Computed values

We ran rVV10 on Cd2Al2Se5 (P-3m1) and found that its minimum optical phonon frequency ω_min at the Γ point (imaginary modes negative) is 33.13 cm-1.
When A-type Gd2O3 (-2.4% biaxial strain in the (10-10) plane) is calculated with PET-OMat-S (machine-learned potential), the ΔE vs. the undeformed cell is 5.881 meV atom⁻¹ and the mean in-plane stress (negative in compression) is -2.834 GPa.